Computed values

NbNiIrAl in I4̄m2, #119; DFT-r2SCAN; number of 3p electrons per aluminum atom in filled states: 2.4; aluminum 3p band centre (filled states only, Fermi level at zero): -4.03 eV
Hf₂Se₃ in P2₁/m, #11; DFT-r2SCAN; number of 5d electrons per hafnium atom in filled states: 2.9; number of 4p electrons per selenium atom in filled states: 4.5; selenium 4p band centre (filled states only, Fermi level at zero): -4.37 eV
Y₂Co₁₅Ni₂ in R3̄m, #166; DFT-r2SCAN; number of 4d electrons per yttrium atom in filled states: 2.4; yttrium 4d band centre (filled states only, Fermi level at zero): -2.79 eV; number of 3d electrons per cobalt atom in filled states: 7.7; cobalt 3d band centre (filled states only, Fermi level at zero): -2.90 eV; number of 3d electrons per nickel atom in filled states: 8.9; nickel 3d band centre (filled states only, Fermi level at zero): -2.08 eV
K₃VCl₆ in P2₁/c, #14; r2SCAN+U+rVV10; number of 3p electrons per potassium atom in filled states: 6.0; potassium 3p band centre (filled states only, valence band top at zero): -12.04 eV; number of 3d electrons per vanadium atom in filled states: 3.3; vanadium 3d band centre (filled states only, valence band top at zero): -1.80 eV; number of 3p electrons per chlorine atom in filled states: 5.6; chlorine 3p band centre (filled states only, valence band top at zero): -2.07 eV
Cs₄Cu₆S₅ in P31m, #157; r2SCAN+rVV10; number of 5p electrons per cesium atom in filled states: 6.0; cesium 5p band centre (filled states only, valence band top at zero): -8.52 eV; number of 3d electrons per copper atom in filled states: 9.7; copper 3d band centre (filled states only, valence band top at zero): -1.85 eV; number of 3p electrons per sulfur atom in filled states: 5.1; sulfur 3p band centre (filled states only, valence band top at zero): -2.79 eV
Nb₂VSb in Ama2, #40; DFT-r2SCAN; number of 5p electrons per antimony atom in filled states: 3.4; antimony 5p band centre (filled states only, Fermi level at zero): -4.27 eV
Ra₂AgO₃ in Immm, #71; DFT-r2SCAN; number of 4d electrons per silver atom in filled states: 9.5; silver 4d band centre (filled states only, Fermi level at zero): -4.69 eV; number of 2p electrons per oxygen atom in filled states: 5.3; oxygen 2p band centre (filled states only, Fermi level at zero): -2.57 eV
VW5Al2 in P-4m2; DFT-r2SCAN; number of 3d electrons per vanadium atom in filled states: 3.9; vanadium 3d band centre (filled states only, Fermi level at zero): -1.85 eV; number of 5d electrons per tungsten atom in filled states: 5.1; tungsten 5d band centre (filled states only, Fermi level at zero): -2.77 eV; number of 3p electrons per aluminum atom in filled states: 2.4; aluminum 3p band centre (filled states only, Fermi level at zero): -3.55 eV
BaIn2Sn3 in C2/m; DFT-r2SCAN; number of 5p electrons per barium atom in filled states: 6.0; barium 5p band centre (filled states only, Fermi level at zero): -14.34 eV; number of 5s electrons per indium atom in filled states: 1.4; indium 5s band centre (filled states only, Fermi level at zero): -5.15 eV; number of 5p electrons per indium atom in filled states: 2.0; indium 5p band centre (filled states only, Fermi level at zero): -3.29 eV
K₃Np₂ZrS₆ in C2/m, #12; r2SCAN+rVV10; number of 3p electrons per potassium atom in filled states: 6.0; potassium 3p band centre (filled states only, Fermi level at zero): -15.20 eV; number of 6d electrons per neptunium atom in filled states: 2.0; number of 5f electrons per neptunium atom in filled states: 4.2; neptunium 5f band centre (filled states only, Fermi level at zero): -1.16 eV; number of 4d electrons per zirconium atom in filled states: 2.7
La₃Ga₄Al₄ in Immm, #71; DFT-r2SCAN; number of 5d electrons per lanthanum atom in filled states: 2.2; lanthanum 5d band centre (filled states only, Fermi level at zero): -1.91 eV; number of 4f electrons per lanthanum atom in filled states: 0.1; lanthanum 4f band centre (filled states only, Fermi level at zero): -1.57 eV; number of 4s electrons per gallium atom in filled states: 1.0; gallium 4s band centre (filled states only, Fermi level at zero): -6.94 eV
MnRuRh₄ in P4/mmm, #123; DFT-r2SCAN; number of 3d electrons per manganese atom in filled states: 5.5; manganese 3d band centre (filled states only, Fermi level at zero): -3.03 eV; number of 4d electrons per ruthenium atom in filled states: 7.1; ruthenium 4d band centre (filled states only, Fermi level at zero): -3.18 eV; number of 4d electrons per rhodium atom in filled states: 8.2; rhodium 4d band centre (filled states only, Fermi level at zero): -2.99 eV
Ag2Au in Immm; DFT-r2SCAN; number of 4d electrons per silver atom in filled states: 9.9; silver 4d band centre (filled states only, Fermi level at zero): -4.68 eV; number of 5d electrons per gold atom in filled states: 9.8; gold 5d band centre (filled states only, Fermi level at zero): -4.33 eV
SrPdIn in Pbcm, #57; DFT-r2SCAN; number of 4d electrons per palladium atom in filled states: 9.5; palladium 4d band centre (filled states only, Fermi level at zero): -2.99 eV; number of 5s electrons per indium atom in filled states: 1.3; indium 5s band centre (filled states only, Fermi level at zero): -5.63 eV; number of 5p electrons per indium atom in filled states: 2.5; indium 5p band centre (filled states only, Fermi level at zero): -2.32 eV
Pd5PtCu2 in Pbam; DFT-r2SCAN; number of 4d electrons per palladium atom in filled states: 9.3; palladium 4d band centre (filled states only, Fermi level at zero): -2.74 eV; number of 5d electrons per platinum atom in filled states: 9.0; platinum 5d band centre (filled states only, Fermi level at zero): -3.08 eV; number of 3d electrons per copper atom in filled states: 9.8; copper 3d band centre (filled states only, Fermi level at zero): -2.10 eV
C₂H₁₂F₆N₆Zr in P1̄, #2; r2SCAN+rVV10; number of 4d electrons per zirconium atom in filled states: 1.5; zirconium 4d band centre (filled states only, valence band top at zero): -4.28 eV; number of 2p electrons per carbon atom in filled states: 1.8; carbon 2p band centre (filled states only, valence band top at zero): -5.97 eV; number of 2p electrons per nitrogen atom in filled states: 4.2; nitrogen 2p band centre (filled states only, valence band top at zero): -4.79 eV
La₈Co₃Ir in Cm, #8; DFT-r2SCAN; number of 5d electrons per iridium atom in filled states: 7.9; iridium 5d band centre (filled states only, Fermi level at zero): -3.03 eV
Ce6Mg23Ge in Fm-3m; DFT-r2SCAN; number of 4p electrons per germanium atom in filled states: 3.0; germanium 4p band centre (filled states only, Fermi level at zero): -1.52 eV
Cs₂CaI₃Br in Immm, #71; r2SCAN+rVV10; number of 5p electrons per cesium atom in filled states: 6.0; cesium 5p band centre (filled states only, valence band top at zero): -7.05 eV; number of 5p electrons per iodine atom in filled states: 5.7; iodine 5p band centre (filled states only, valence band top at zero): -0.72 eV; number of 4p electrons per bromine atom in filled states: 5.8; bromine 4p band centre (filled states only, valence band top at zero): -1.68 eV
BaCuZnGe₂ in I4̄m2, #119; DFT-r2SCAN; number of 4s electrons per germanium atom in filled states: 1.6; germanium 4s band centre (filled states only, Fermi level at zero): -8.43 eV; number of 4p electrons per germanium atom in filled states: 3.6; germanium 4p band centre (filled states only, Fermi level at zero): -2.57 eV
LaNiAuGe₂ in P4/nmm, #129; DFT-r2SCAN; number of 5d electrons per lanthanum atom in filled states: 2.3; lanthanum 5d band centre (filled states only, Fermi level at zero): -2.82 eV; number of 4f electrons per lanthanum atom in filled states: 0.2; lanthanum 4f band centre (filled states only, Fermi level at zero): -1.96 eV; number of 3d electrons per nickel atom in filled states: 8.8; nickel 3d band centre (filled states only, Fermi level at zero): -2.19 eV
C3H10NO3P in P21; r2SCAN+rVV10; number of 2p electrons per carbon atom in filled states: 3.2; carbon 2p band centre (filled states only, valence band top at zero): -3.78 eV; number of 1s electrons per hydrogen atom in filled states: 0.6; hydrogen 1s band centre (filled states only, valence band top at zero): -5.02 eV; number of 3p electrons per phosphorus atom in filled states: 1.4; phosphorus 3p band centre (filled states only, valence band top at zero): -4.87 eV
Ba₃MgPu₂O₉ in P3̄m1, #164; r2SCAN+U; number of 5p electrons per barium atom in filled states: 5.9; barium 5p band centre (filled states only, valence band top at zero): -11.36 eV; number of 6d electrons per plutonium atom in filled states: 1.7; plutonium 6d band centre (filled states only, valence band top at zero): -3.30 eV; number of 5f electrons per plutonium atom in filled states: 4.7; plutonium 5f band centre (filled states only, valence band top at zero): -1.69 eV
ScMgCuAg in F-43m; DFT-r2SCAN; number of 3d electrons per scandium atom in filled states: 2.1; scandium 3d band centre (filled states only, Fermi level at zero): -1.71 eV; number of 3d electrons per copper atom in filled states: 9.8; copper 3d band centre (filled states only, Fermi level at zero): -3.02 eV; number of 4d electrons per silver atom in filled states: 9.8; silver 4d band centre (filled states only, Fermi level at zero): -5.50 eV
InAlVF6 in P312; r2SCAN+U; number of 5s electrons per indium atom in filled states: 1.9; indium 5s band centre (filled states only, valence band top at zero): -2.76 eV; number of 5p electrons per indium atom in filled states: 0.3; indium 5p band centre (filled states only, valence band top at zero): -6.55 eV; number of 3p electrons per aluminum atom in filled states: 0.5; aluminum 3p band centre (filled states only, valence band top at zero): -7.53 eV
Ti3Mn2Ga3 in P-62m; DFT-r2SCAN; number of 4p electrons per gallium atom in filled states: 2.4; gallium 4p band centre (filled states only, Fermi level at zero): -3.10 eV
Cs4AmO5 in I4; DFT-r2SCAN; number of 5p electrons per cesium atom in filled states: 5.9; cesium 5p band centre (filled states only, valence band top at zero): -8.23 eV; number of 6d electrons per americium atom in filled states: 1.7; americium 6d band centre (filled states only, valence band top at zero): -3.08 eV; number of 5f electrons per americium atom in filled states: 5.8; americium 5f band centre (filled states only, valence band top at zero): -1.90 eV
La₂CoGeN in P2₁/m, #11; DFT-r2SCAN; number of 5d electrons per lanthanum atom in filled states: 1.8; lanthanum 5d band centre (filled states only, Fermi level at zero): -2.24 eV; number of 4f electrons per lanthanum atom in filled states: 0.2; lanthanum 4f band centre (filled states only, Fermi level at zero): -1.83 eV; number of 3d electrons per cobalt atom in filled states: 7.7; cobalt 3d band centre (filled states only, Fermi level at zero): -2.02 eV
thallium tetracyanoborate in I4₁/a, #88; DFT-r2SCAN; number of 2p electrons per carbon atom in filled states: 2.5; carbon 2p band centre (filled states only, valence band top at zero): -2.92 eV; number of 2p electrons per nitrogen atom in filled states: 3.5; nitrogen 2p band centre (filled states only, valence band top at zero): -1.96 eV
TiMo₃B₄ in Amm2, #38; DFT-r2SCAN; number of 3d electrons per titanium atom in filled states: 2.9; titanium 3d band centre (filled states only, Fermi level at zero): -2.76 eV; number of 4d electrons per molybdenum atom in filled states: 5.1; molybdenum 4d band centre (filled states only, Fermi level at zero): -3.62 eV; number of 2p electrons per boron atom in filled states: 2.5; boron 2p band centre (filled states only, Fermi level at zero): -5.02 eV
Y5Ga2Sn in I4/mcm; DFT-r2SCAN; number of 4d electrons per yttrium atom in filled states: 1.9; yttrium 4d band centre (filled states only, Fermi level at zero): -1.64 eV; number of 4s electrons per gallium atom in filled states: 1.2; gallium 4s band centre (filled states only, Fermi level at zero): -6.30 eV; number of 4p electrons per gallium atom in filled states: 2.5; gallium 4p band centre (filled states only, Fermi level at zero): -1.70 eV
LaAmO₄ in R3̄m, #166; DFT-r2SCAN; number of 5f electrons per americium atom in filled states: 5.8; americium 5f band centre (filled states only, Fermi level at zero): -1.74 eV; number of 2p electrons per oxygen atom in filled states: 4.6; oxygen 2p band centre (filled states only, Fermi level at zero): -2.72 eV